Computed values

Compound & Symmetry & Case & Functional & Remark & Result \\
\hline
pristine molybdenum (110) substrate & - & C atom (bonded to 3 H and C) of intact adsorbed BuOH, 0.89 nm⁻² coverage & r2SCAN on r2SCAN+rVV10 geometries & the hole is probably overscreened in this small cell & Bader charge of C (with the core hole, counting its charge) -1.11 e; adsorbate's gain of Bader electrons with the core hole (which overstates the charge transfer) 0.33 \\
α-cristobalite SiO2 (101) with silanol number α_OH = 4.9 nm⁻² (single silanols) & - & C atom (in a molecule with no bond to the surface; bonded to 2 H and 2 C; one of 2 alike) of intact adsorbed trimethyl(pyrrolidino)silane, 0.61 nm⁻² coverage & r2SCAN on r2SCAN+rVV10 geometries & - & Bader charge of C (ground state) 0.05 e; Bader charge of C (with the core hole, counting its charge) -1.08 e; adsorbate's gain of Bader electrons with the core hole (which overstates the charge transfer) 0.05; range of the initial-state C 1s shifts over the like atoms (highest less lowest) 0.15 eV \\
dititanium nitride (Ti2N) & P42/mnm & C diffusing interstitially, at rest C takes a site of N and pushes that atom out, at the highest saddle for diffusion in three dimensions, C next to 3 Ti, host N displaced off the lattice sites & DFT (r2SCAN) & - & Bader charge of C -1.84 e; Bader volume of C 15.1 Å³ \\
bare cubic TaN(100), distorted & - & C atom (bonded to 3 H and N; one of 6 alike) of intact adsorbed HfCp(NMe2)3, coverage 0.65 per nm² & r2SCAN on r2SCAN+rVV10 geometries & the thin slab distorts; the surface is metastable, as it has a lower form; a bond of the surface opens & Bader charge of C (ground state) 0.32 e; Bader charge of C (with the core hole, counting its charge) -0.81 e; adsorbate's gain of Bader electrons with the core hole (which overstates the charge transfer) 0.52; range of the initial-state C 1s shifts over the like atoms (highest less lowest) 0.43 eV \\